DFT results

DD-PBE0 run on interstitial O in non-crystalline In-Ga oxide of metal ratio In:Ga = 2:1, site relaxing to a peroxide at q = 0, first O: d(O–Ga) = 2.07 Å, d(O–In) = 2.31, 2.55 Å, second O: d(O–In) = 2.14, 2.19 Å, E_F = E_CBM, μ_O = ½E(O2) (remark: a learned potential made the glass; not checked against measurements, and a related check on crystals missed; one site in one model) finished: formation energy in charge state 0 = 0.90 eV, formation energy in charge state -2 = -1.14 eV
r2SCAN+rVV10 run on bare CoSi2(111) slab whose topmost trilayer is Si–Co–Si, O atom (bonded to H and Si, and to Si of the surface) of intact adsorbed SiMe3(OH), surface coverage 0.91 nm⁻² finished: d(O–H) = 0.98 angstrom, d(O–Si) = 1.75 angstrom, distance from adsorbate O to the bonded surface Si atom = 1.87 angstrom, vertical position with respect to the top non-H surface atom prior to adsorption = 1.7 angstrom
r2SCAN+rVV10//rev-vdW-DF2 run on reaction Mo((CH3)3CN)(N(CH3)2)2* → Mo((CH3)3CN)(N(CH3)2)* + N(CH3)2* on Si-terminated tetragonal MoSi2(112) (remark: the same calculation in rev-vdW-DF2 missed its lab check; the barrier may be too low, as DFT didn't follow the whole path) finished: energy barrier for the surface reaction from the adsorbed initial state = 0.29 eV
r2SCAN+rVV10 run on amorphous Al2O3 surface bearing 7.2 OH groups per nm², reaction O-H* + ZnEt2 → O-ZnEt* + C2H6 (ZnEt2 = diethylzinc), supercell area of 1.11 nm² (remark: not checked against measurements; one patch of a glass that a learned potential made; the slab has a lower form) finished: reaction energy with the products still adsorbed, referenced to the separated reactants = -2.36 eV, net reaction energy with reactants and products at infinite separation = -2.03 eV, energy cost of desorbing the volatile by-product = 0.32 eV
r2SCAN meta-GGA run on amorphous mixed oxide of indium, gallium and zinc in the atomic proportions 3:1:2, O atom (bonded to 2 In and 1 Zn; 3.42 Å from the defect) at an O vacancy (charge 0; the missing O was bonded to 1 In, 2 Ga and 1 Zn; nearest metals In at 1.7 Å, Ga at 2.0 Å, Zn at 2.1 Å, Ga at 2.2 Å and In at 3.7 Å) (remark: not checked against measurements; a learned potential made the glass; it may ionize in a larger cell; with the core hole its sign may differ) finished: O 1s binding energy shift in the initial-state approximation, relative to the O mean in the pristine film = -0.13 eV, initial-state contribution to the O 1s binding energy shift, referenced to the same atom with no defect present = 0.19 eV
HSE06-D3(BJ)//r2SCAN+rVV10 run on fully strained Si0.75Ge0.25(001)-(2×1) on the Si lattice, H-covered, in-plane strain −1.0%, reaction H* + H* → H2(g) (recombinative desorption) at neighbouring atoms of two dimers in one row (Si-H and Si-H), surface supercell of 2.36 nm² (remark: not checked against measurements; one random arrangement of the alloy) finished: reaction energy including product desorption = 2.37 eV, reaction energy, final state = products on the surface before desorption = 2.29 eV, energy needed to release the adsorbed product into the gas phase = 0.08 eV
r2SCAN on HSE06 geometries run on monoclinic HfO2, Hf-site Ti (Ti_Hf), charge -2, spin 1, about C1 symmetry, nucleus: Hf with 7 O at 2.04 to 2.28 Å, 3.38 Å from the atom with the most spin finished: Voronoi spin population of the atom = 0.018 electrons
r2SCAN meta-GGA run on bixbyite In2O3 in Ia-3, In-site Si paired with In-site Si (Si_In–Si_In), charge state +2, at the In site coordinated by 6 O at 2.13–2.23 Å finished: 2-atom average of the O net atomic charge (Bader) at 3.4 Å from the defect center = -1.48 e, Bader charge on a single O atom at 3.5 Å from the defect centre = -1.26 e, Bader charge on a single In atom at 4.1 Å from the defect centre = 1.92 e, Bader charge on a single O atom at 4.3 Å from the defect centre = -1.26 e, Bader charge on a single In atom at 4.3 Å from the defect centre = 1.92 e, Bader charge on a single In atom at 4.5 Å from the defect centre = 1.94 e